Computed values

compound; symmetry; theory; reflectance at a wavelength of 450 nm [%]; reflectance at a wavelength of 550 nm [%]; reflectance at a wavelength of 633 nm [%]; reflectance at a wavelength of 650 nm [%]
Ca3LaY2Te6; C2/m; r2SCAN+rVV10; 21; 14; 11; 11
LaRuRhB2; F222; r²SCAN; 48; 48; 46; 46